First-principles data

hexagonal Ta5N6 (No. 193), C_{i} diffusion, kick-out configuration with C in place of N at the energy minimum, taken at the highest saddle for 3D migration, with 3 N and 4 Ta around C | DFT-r2SCAN (remark: the real crystal is probably full of vacancies, unlike this ideal one) | vibrational quantum of C for the lower of two modes orthogonal to the reaction coordinate (rigid host) 100 meV | energy ħω of the higher of the two C modes transverse to the diffusion path (frozen lattice) 117 meV